Calculated properties

When the surface reaction H₂O_ads → OH_ads + H_ads on Mo(110) with 1.7 × 10¹⁴ cm⁻² of preadsorbed C₆H₆ (1.75 nm² cell) is calculated with optB88-vdW//rev-vdW-DF2 (remark: the same calculation in rev-vdW-DF2 missed its lab check on clean surfaces' barriers), the activation energy from the adsorbed reactant is 0.44 eV and the E_a,rev (from separately adsorbed products) is 1.83 eV.

We ran r2SCAN on HSE06 geometries on antisite carbon on the silicon sublattice adjacent to antisite silicon on the carbon sublattice in 4H-SiC (4H polytype, charge +1, spin 1/2, on the hexagonal site of C and the quasi-cubic site of Si, about Cs symmetry, nucleus: Si with 3 C at 1.85 to 1.87 Å and 1 Si at 2.26 Å, 2.26 Å from the atom with the most spin, mean of 2 alike) and found that its Voronoi atomic spin population ρ is 0.086 electrons.

When a C atom (in C16H41HfN4; bonded to 2 H, N and C; C-N 1.48 Å, C-C 1.52 Å; one of 3 alike) of reacted Hf(NEt2)4 (turned into C16H41HfN4 (with H from the slab, on O)) on (-111)-oriented monoclinic HfO₂ after surface hydroxylation (2.3 × 10¹⁴ terminal and 2.3 × 10¹⁴ bridging OH groups/cm²) (coverage 0.57 per nm²) is calculated with r2SCAN on r2SCAN+rVV10 geometries (remark: other products may be lower), the atoms-in-molecules (AIM) charge on C in the ground state is 0.32 e, the final-state Bader charge of C, including the core-hole charge is -0.79 e, the number of electrons gained by the adsorbate on core-hole formation from Bader analysis, which overestimates the charge transfer is 0.10 and the range of initial-state C 1s core-level shifts among like atoms (max − min) is 0.27 eV.

We ran r2SCAN+rVV10 on the band of the symmetric Si-O stretch of OH bonded to Si (mixed with the Si-O stretch of OH bonded to Si; bend of OH bonded to Si; one mode per cell) at the reacting site before the step O-H* + SiMe3Cl → O-SiMe3* + HCl on amorphous SiO₂ with 4.1 OH/nm² (1.5 nm² cell) (remark: such values missed their lab check in r2SCAN+rVV10; one small patch, and a learned potential made the glass) and found that its harmonic wavenumber is 967 1/cm.

We ran RPBE//rev-vdW-DF2 on the reaction SiH2Cl2* → SiH2Cl* + Cl* on Ru/Si-terminated CsCl-type RuSi(110) precovered with 14.4 Si per nm² (0.97 nm² cell) (remark: the reactant is unbound in this method, so this means little) and found that its activation energy from the adsorbed reactant is 1.23 eV.

We ran DFT-HSE06 on O vacancy with 2 added H atoms near the amorphous Hf₀.₅Zr₀.₅O₂/amorphous SiO₂ interface (1.2 Å into the amorphous Hf0.5Zr0.5O2 from interface 1) (remark: one site in one model; the passivant doesn't stay bonded at the defect; its depth differs with its charge) and found that its net spin magnetic moment in charge state +3 is 1 Bohr magnetons and its largest Hirshfeld atomic magnetic moment, on Hf, in charge state +3 is 0.26 Bohr magnetons.

We ran TASK on r2SCAN geometries on Se-substituted GaP (F-43m, P-site dopant fraction 6.25%, dopant concentration 1.5×10²¹ cm⁻³) (periodic array of neutral dopants, at the undoped r2SCAN lattice, no spin-orbit coupling) (remark: not checked against measurements) and found that its change in VBM energy due to doping, with the host atom cores as reference is -0.124 eV, its VBM spectral weight is 98 %, its percentage contribution of selenium to the valence band maximum (VBM) is 3.6 %, its conduction-band shift ΔE_c relative to the undoped crystal, aligned at the host cores is -0.156 eV, its conduction-band-edge spectral weight after doping is 84 % and its Se contribution to the conduction band minimum is 4.9 %.

We ran HSE06 on r2SCAN geometries on a Ga atom (neighbours O at 1.83, 1.83, 1.83 and 1.93 Å; nearest metal Ga at 2.90 Å; 2.41 Å from the defect) at interstitial H (charge +1; as a hydroxyl; nearest metals Ga at 2.4 Å, Zn at 2.5 Å, Ga at 2.7 Å, Zn at 2.8 Å and In at 2.9 Å) in amorphous phase of In-Ga-Zn-O with 1:1:2 cation stoichiometry (remark: such values missed their lab check; a learned potential made the glass) and found that its ⁷¹Ga QCC (C_Q) is 18.8 MHz and its asymmetry η_Q of the quadrupole coupling tensor is 0.34.

When an O atom (bonded to 2 Ga and 1 Zn; 3.17 Å from the defect) at an O vacancy (charge 0; the missing O was bonded to 3 Ga; nearest metals Ga at 1.3 Å, Ga at 1.8 Å, Ga at 2.9 Å, Zn at 3.4 Å and Ga at 3.5 Å) in a-GaZnO (Ga:Zn = 2:1) is calculated with DFT-r2SCAN (remark: not checked against measurements; a learned potential made the glass; includes a lasting rearrangement of the glass; with the core hole its sign may differ), the O 1s binding energy shift in the initial-state approximation, relative to the O mean in the pristine film is -0.44 eV and the initial-state O 1s core-level shift (CLS) from the same atom's binding energy in the pristine structure is -0.28 eV.

When the reaction Ni(CH2CHCH)(Cp)* → Ni(Cp)* + CH2CHCH* on Ni/Si-terminated NiSi(010) (axes b < a < c) is calculated with harmonic transition-state theory on optB88-vdW//rev-vdW-DF2 (remark: the same calculation in rev-vdW-DF2 missed its lab check on barriers; an adsorbate's ring lies on the surface, and has nearly left its metal), the base-10 logarithm of the forward reaction rate constant in s⁻¹ at 200 °C is 7.1, the base-10 logarithm of the forward reaction rate constant in s⁻¹ at 300 °C is 8.1 and the base-10 logarithm of the forward reaction rate constant in s⁻¹ at 400 °C is 8.9.

We ran G0W0@ωB97X-D3(BJ)//ωB97X-D3(BJ) on gaseous Ir(CNMe) (name: (methyl isocyanide)iridium) (remark: not checked against measurements) and found that its binding energy of occupied level 7 counted down from the HOMO, degenerate levels counted once is 15.2 eV, its binding energy of occupied level 8 counted down from the HOMO, degenerate levels counted once is 16.2 eV, its binding energy of occupied level 9 counted down from the HOMO, degenerate levels counted once is 18.4 eV, its binding energy of occupied level 10 counted down from the HOMO, degenerate levels counted once is 24.7 eV and its binding energy of occupied level 11 counted down from the HOMO, degenerate levels counted once is 29.4 eV.

When an F atom (in F5W; bonded to W) of the adsorbed product of the step WF6 → WF5* + F* on uncovered (0001) face of cobalt (coverage 1.19 per nm²) is calculated with RPBE ΔSCF on r2SCAN+rVV10 geometries (remark: its lab check passed, but had no case like this; the product may have lower forms), the binding energy of the F 1s photoemission line (zero at the Fermi level, calibrated using one measured line) is 684.34 eV.